DFT results

CaCu2Al10 in Fmmm | DFT-r2SCAN | D(E_F): 0.33 per eV per atom
CsAu3Ga2 in Pnma | DFT-r2SCAN | principal EFG component V_zz at the Cs site: -7.54 ×10²¹ V/m² | electric field gradient asymmetry η at the cesium nucleus: 0.22 | Cs quadrupolar coupling magnitude: 0.625 MHz | Cs NQR frequency ν_NQR (highest line): 0.133 MHz | principal EFG component V_zz at the Ga site: -2.83 ×10²¹ V/m² | electric field gradient asymmetry η at the gallium nucleus: 0.94
CsBaAcBr6 in P-31c | r²SCAN+rVV10 | average Bader charge of Cs: 0.87 e | average Bader charge of Ba: 1.57 e | average Bader charge of Ac: 2.17 e | average Bader charge of Br: -0.77 e
CsCdRuBr6 in C2 | r²SCAN+rVV10 | hull distance: 70 meV per atom | atomisation energy per atom: 2.91 eV/atom | density ρ: 4.23 g/cm^3